Crystal & Space group & Method & Result \\
\hline
monoclinic Pb2O3 & P21/c & HSE06 & net spin moment 0.00 μB per atom \\
tetragonal Ba2InO4 & I4/mmm & r²SCAN+rVV10 & max. atomic moment 0.27 μ_B; saturation magnetic polarisation Js 0.10 T; modulus of the electron spin polarization P(EF) 100 %; FM stabilisation energy against the most favourable competing order 5 meV per magnetic atom \\